NH3 adsorbed on the bare (100) facet of Cu, not dissociated, surface concentration 0.99E14 cm-2 | vdW-DF2 | shortest N(adsorbate)-Cu(surface) bond length: 2.18 angstrom